Calculations on a sheet of PbCdBr2I2 (C2/m) (1 layer) with N12 yield a VBM depth below vacuum of 6.22 eV.
With TASK, we obtain for the (100) HgCd4S5 surface (No. 44) (8.3 Å thick film) a VBM depth below vacuum of 6.15 eV.
Calculations on the (11-20) surface of InAlSbAs (P3m1) (17.3 Å film) with HSE06 hybrid DFT yield a VBM depth below vacuum of 5.20 eV.
With r2SCAN meta-GGA, we obtain for the (010) surface of Ca2CdAsBi (Cmc21) (8.1 Å film) a VBM depth below vacuum of 3.09 eV.
Calculations on a sheet of Sb2SeTe2 (P-1) (1 layer) with rev-vdW-DF2 yield a VBM depth below vacuum of 5.30 eV.
Calculations on the (100) Al6PAs5 surface (No. 5) (6.0 Å thick film) with r2SCAN meta-GGA yield a VBM depth below vacuum of 5.71 eV.
Calculations on a 2D slab of Sc2Se3 (No. 164) (1-layer slab) with r²SCAN+D3(BJ) yield a VBM depth below vacuum of 6.66 eV.
With mTASK, we obtain for the (100) AgCl surface (No. 136) (14.1 Å thick film) a VBM depth below vacuum of 5.76 eV. As measured, AgCl (Fm-3m) has an ionisation energy of 6 eV (photoemission threshold).
Calculations on the (100) MgCs2Br4 surface (No. 139) (5.4 Å thick film) with r2SCAN meta-GGA yield a VBM depth below vacuum of 5.82 eV.
With HSE06 hybrid DFT, we obtain for the (001) AlGaCl4 surface (No. 14) (4.7 Å thick film) a VBM depth below vacuum of 7.54 eV.
Calculations on the (100) TaGdNaKO5 surface (No. 129) (11.3 Å thick film) with GGA-PBEsol yield a VBM depth below vacuum of 3.74 eV.
Calculations on a 2D slab of CaOCl with GGA-PBEsol yield a VBM depth below vacuum of 7.28 eV.
Calculations on the (001) Li2O surface (No. 136) (13.8 Å thick film) with HSE06 hybrid DFT yield a VBM depth below vacuum of 5.84 eV.
Calculations on the (110) LaSO surface (No. 64) (5.4 Å thick film) with PBEsol+D3(BJ) yield a VBM depth below vacuum of 3.86 eV.
Calculations on the (010) Rh2O3(II)-type Ga2O3 surface (7.5 Å thick film) with HSEsol yield a VBM depth below vacuum of 7.69 eV.
With HISS+SOC, we obtain for the (100) Hg2CdS3 surface (No. 119) (8.3 Å thick film) a VBM depth below vacuum of 6.55 eV.